DFT results

| Crystal | Symmetry | System | Functional | Remark | Result |
|---|---|---|---|---|---|
| α-quartz GeO2 | P3121 | +1.5% uniaxial strain along [11-20] | rigid-ion Morse (force field) | - | E(ε) − E(0) 0.523 meV per atom; σ_uniaxial (tensile > 0) 0.690 GPa |
| Pb2ZrSnSe6 | Cm | - | WC | - | calculated band-gap energy 0.69 eV |
| hexagonal MoWCo6 | P-6m2 | - | PET-OMat-S (machine-learned potential) | without LO-TO splitting | highest optical phonon frequency at Γ 292 cm⁻¹ |
| Al2NP | R3m | +1.2% biaxial strain in the (0001) plane | vdW-DF-cx | without LO-TO splitting | highest optical phonon frequency at Γ 631 cm⁻¹ |